When orthorhombic Ge2Te in Cmcm, no. 63 is calculated with mBEEF (remark: doubtful: it includes the strain energy of another functional's geometry), the enthalpy of formation is 0.01 eV/atom.
When tetragonal BeCu2GeSe4 in I-42m, no. 121 is calculated with PBEsol, the enthalpy of formation is -0.34 eV/atom.
We ran LDA on triclinic C8H5ClN4 in P-1, no. 2 (remark: doubtful: it includes the strain energy of another functional's geometry) and found that its enthalpy of formation is -0.08 eV/atom.
When cubic VRuCoGa in F-43m, no. 216 is calculated with RPA@PBEsol (remark: doubtful: it includes the strain energy of another functional's geometry), the enthalpy of formation is -0.36 eV/atom.
When tetragonal In3PAs2 in P4/mmm, no. 123 is calculated with r2SCAN, the enthalpy of formation is 0.23 eV/atom.
We ran rev-vdW-DF2 on monoclinic P2Te3 in C2/m, no. 12 (remark: doubtful: it relaxed to a cell whose proportions differ from the given one's by over 8%) and found that its enthalpy of formation is 0.15 eV/atom.
When trigonal SnSeTe in P-3m1, no. 164 is calculated with rev-vdW-DF2, the enthalpy of formation is -0.10 eV/atom.
When orthorhombic TaMoAsBi in Imm2, no. 44 is calculated with optPBE-vdW, the enthalpy of formation is 0.22 eV/atom.
When cubic HfB12 in Fm-3m, no. 225 is calculated with rSCAN (remark: doubtful: it includes the strain energy of another functional's geometry), the enthalpy of formation is -0.21 eV/atom.
When triclinic CoPtSe4 in P1, no. 1 is calculated with rVV10, the enthalpy of formation is -0.31 eV/atom.
When monoclinic Sn3STe2 in Cm, no. 8 is calculated with PET-OMat-S (machine-learned potential), the enthalpy of formation is -0.33 eV/atom.
When Sn3Ge12Si in R3m is calculated with r2SCAN, the enthalpy of formation is 0.05 eV/atom.